DFT results

formula; system; functional; remark; transition level above valence band of β-Ga2O3 (+2/0) [eV]
an O vacancy near the interface of amorphous Al2O3 on β-Ga2O3(-201); 1.1 Å into the β-Ga2O3 from interface 1; HSE06; "one site in one model; this method missed its lab check"; 2.38